First-principles data

Within MS-B86bl, Mg2InPN4 [Pmn21] is found to have an effective mass of electrons of 0.28 m_0.
Within LDA, an isolated sheet of HfZrPtSe6 [Cm, #8] (2-layer) is found to have a valence band maximum below the vacuum level of 5.57 eV.
The (11-20) surface of Zn2InSb2 [P-3m1] (4.3 Å film) was studied in r2SCAN+SOC (remark: doubtful), where its vacuum work function equals 4.69 eV.
Vanadium on the Te site in γ-tellurium dioxide [P212121, #19] (1 out of 8) was studied in MVS, where its total magnetic moment per cell equals 0.999 Bohr magnetons and its max. atomic spin moment m_s equals 0.953 Bohr magnetons.
Si on the Ge site (Si(Ge)) in Zr4Ru7Ge6 [Im-3m, #229] (1 out of 12) was studied in r²SCAN, where its unit cell dimension a equals 8.130 Å, its average of the 5 shortest interatomic distances from the doping site equals 2.476 Å and its change in cell volume per atom equals -0.274 %.
Within HSE, the (11-20) facet of YHfCoAs2 [P63mc, #186] (8.0 Å thick film) is found to have a conduction band minimum below the vacuum level of 3.59 eV.
The (100) facet of Cs2PdH4 [P42/mnm, #136] (9.2 Å thick film) was studied in HSE, where its surface energy equals 0.16 J m-2.
Within TASK, the (110) facet of CrTi2Te4 [C2/m, #12] (7.2 Å thick film) is found to have a near-Fermi-level density of states (DOS, window half-width ≈ 0.2 eV) of 0.410 states/eV per atom, a spin polarisation near the Fermi level of 100 % and a max. atomic spin moment m_s of 3.962 Bohr magnetons.